First-principles data

Within transition-state theory on r²SCAN+rVV10, the reaction Si-CH3 + NH3 → Si-NH2 + CH4 of one molecule with one Si-CH3 bond in hydrogenated amorphous SiC with 42 atomic percent hydrogen (simulated as Si40C44H60) (one Si–C bond (1.85 Å, chosen for a low saddle-point energy), Si under attack 4-fold coordinated by C, leaving C shared by 3 H and 1 Si at 105°, 111° and 116° to the bond) (remark: not checked against measurements; the glass is a bond-switching model; no tunnelling or back reaction) is found to have a log10 of the frequency factor in s⁻¹ at 25 °C, zero-point term included of 13.5, a log10(k/s⁻¹) at 400 °C, with the molecule already next to the bond of -2.4, a log10 per-bond rate (s⁻¹, equilibrated with 1 bar of gas, 400 °C) of -8.1, a log10 of the frequency factor in s⁻¹ at 400 °C, zero-point term included of 12.5, a log10(k/s⁻¹) at 900 °C, with the molecule already next to the bond of 3.6 and a log10 per-bond rate (s⁻¹, equilibrated with 1 bar of gas, 900 °C) of -2.3.